| Compound | Case | Method | Remark | Result |
|---|---|---|---|---|
| Pbcn ZrO2 (100) slab in vacuum (6 cation layers) | indexing cell: 5.0 × 5.6 × 5.2 Å, adsorbates: none | r2SCAN+rVV10 | the same calculation in HSE06 missed its lab check; the Pbcn crystal isn't quite a minimum; it may have no barrier to the lower form; only metastable; the k-mesh can miss a band edge | ionization energy from the bulk VBM at the surface with the higher vacuum level 8.19 eV; ionisation energy from the bulk band edge (face with the lower vacuum level) 8.17 eV |
| a free-standing (111) film of 5 cation layers cut from monoclinic (P21/c) Hf0.5Zr0.5O2 | Hf and Zr in alternate planes, with 2 × (O replaced by NH) on each face per 49 Å² cell | one-shot HSE06 on r2SCAN+rVV10 orbitals and geometries | this method missed its lab check; sensitive to the arrangement of H; the k-mesh can miss a band edge | ionization energy from the bulk VBM averaged over both surfaces 7.04 eV |
| brookite TiO2(001) (Pbca, free-standing slab, 6 cation layers) | planes indexed using lattice constants 9.2, 5.4, 5.1 Å, after adsorption of 5 H2O on each face of the 50 Å² cell | r2SCAN+rVV10 | not checked against measurements; some molecules are loosely bound and turn easily; sensitive to the arrangement of H; the k-mesh can miss a band edge | higher of the two faces' vacuum levels minus the valence band edge energy 6.78 eV; ionization energy of the surface with the lower vacuum level 6.04 eV; electron affinity χ on the side with the higher vacuum level 3.99 eV; electron affinity χ at the face with the lower vacuum level 3.25 eV; calculated Eg (counting any surface states) 2.80 eV |
| a free-standing (-111) film of 10 cation layers cut from monoclinic (P21/c) HfO2 | bare | one-shot HSE06 on r2SCAN+rVV10 orbitals and geometries | not checked against measurements; the k-mesh can miss a band edge | two-surface average ionization energy (IE) 7.60 eV; electron affinity averaged over both surfaces 2.25 eV; calculated Eg (counting any surface states) 5.35 eV |